We ran CCSD(T)//ωB97X-D3(BJ) on gaseous ZnMe(NMe2) (name: (dimethylamido)(methyl)zinc) (remark: not checked against measurements; a structure keeps a stray imaginary mode) and found that its adiabatic ionization energy is 7.44 eV.